First-principles data

Task: estimate the GGA-PBE result for a neutral molybdenum-site vacancy (VMo) (next to 4 Mo, 2 Ta and 2 Ti) in orthorhombic Mo4TaTi [Amm2, orthorhombic] (36-site supercell, all Δμ = 0 relative to the elemental phases).
Answer: formation energy 3.1 eV